HSE06 on r2SCAN geometries predicts that an O atom (bonded to 1 In, 1 Ga and 1 Zn; 2.56 Å from the defect) at an O vacancy holding one H (charge -1; as H on metal; the missing O was bonded to 1 In, 1 Ga and 1 Zn; nearest metals Zn at 1.5 Å, Ga at 1.9 Å, In at 2.2 Å, Zn at 2.7 Å and In at 3.1 Å) in a-InGaZnO4 at a low density of 5.24 g/cm³ (remark: such values missed their lab check; a learned potential made the glass; metals trap two of the electrons, and in HSE06 such forms are almost never as stable as charge +1) has a ¹⁷O quadrupole coupling constant (C_Q) of 5.64 MHz.